Computed values

transition-state theory on HSE06-D3(BJ)//r²SCAN+rVV10 predicts that the etch step (*Si)SiH3 + H2O(g) → *SiH + SiH3(OH)(g) (H2O breaking the last Si-Si back bond) on H-terminated Si(111) with one H per top-layer Si atom (1.15 nm² supercell) (remark: r2SCAN+rVV10 missed its lab check on barriers) has a log10 of the rate of crossing the barrier in s⁻¹ (from the gas at 1 Torr, per free site, 25 °C) of -20.0, a log10 of the rate of crossing the barrier in s⁻¹ (from the gas at 1 Torr, per free site, 250 °C) of -10.4, a log10 of the rate of crossing the barrier in s⁻¹ (from the gas at 1 Torr, per free site, 600 °C) of -5.3 and a log10 of the rate constant of crossing the barrier in s⁻¹ (from the adsorbed state, 25 °C) of -13.4.
transition-state theory on RPBE//r²SCAN+rVV10 gives the reaction O-SiMe3* + H → O-SiMe2(CH2)* + H2 (hydrogen abstraction by a radical; following O-H* + SiMe3(NMe2) → O-SiMe3* + HNMe2; the grafted Si is bonded to one O of the surface) on α-cristobalite SiO2(101) with 4.9 single silanols per nm² (1.63 nm² cell) (remark: not checked against measurements) a log10 of the rate of crossing the barrier in s⁻¹ (from the gas at 1 Torr, per free site, 100 °C) of 2.4, a log10 of the rate of crossing the barrier in s⁻¹ (from the gas at 1 Torr, per free site, 200 °C) of 3.0, a log10 of the rate of crossing the barrier in s⁻¹ (from the gas at 1 Torr, per free site, 300 °C) of 3.4 and a log10 of the rate of crossing the barrier in s⁻¹ (from the gas at 1 Torr, per free site, 400 °C) of 3.7.